- CaCuIn4 (P21/m), neutral Cu vacancy, 24-atom cell, from the pure elements: DFT-PBEsol defect formation enthalpy ΔH_f 0.29 eV
- trigonal La-Pd-Tl compound LaPdTl (#157), neutral nitrogen interstitial defect (Nᵢ), 27-atom cell, μ_i = μ_i(pure element): DFT-PBEsol defect formation enthalpy ΔH_f -0.58 eV
- tetragonal Ba₂IrAgC (barium iridium silver carbide) (#123), neutral iridium-on-silver antisite defect (IrAg), 30-atom cell, μ_i = μ_i(pure element): DFT-r2SCAN defect formation enthalpy ΔH_f 1.11 eV
- triclinic ordered Ga₀.₈Al₀.₂P₀.₄As₀.₆ (#1), neutral phosphorus vacancy (VP) (next to 4 Ga), 30-atom cell, μ_i = μ_i(pure element): LAK (remark: doubtful: it includes the strain energy of another functional's geometry) defect formation enthalpy ΔH_f 3.74 eV
- monoclinic SnGe₉Si₂ (#8), neutral tin-on-silicon antisite defect (SnSi) (site 2 of 2), 36-atom cell, μ_i = μ_i(pure element): DFT-r2SCAN defect formation enthalpy ΔH_f 0.30 eV
- triclinic Bi₅SbS₄Te₅ (#1), neutral bismuth vacancy (VBi) (site 2 of 5), 30-atom cell, μ_i = μ_i(pure element): DFT (LDA) (remark: doubtful: it includes the strain energy of another functional's geometry) defect formation enthalpy ΔH_f 1.98 eV
- trigonal Pd-Cu compound Pd₇Cu₂ (#162), neutral copper vacancy (VCu), 27-atom supercell, Pd-rich conditions: PET-OMAD-S (machine-learned potential) defect formation enthalpy ΔH_f 1.40 eV
- trigonal CsMnO₆At (#149), neutral lithium interstitial defect (Liᵢ), 27-atom cell, μ_i = μ_i(pure element): DFT-PBEsol defect formation enthalpy ΔH_f -1.85 eV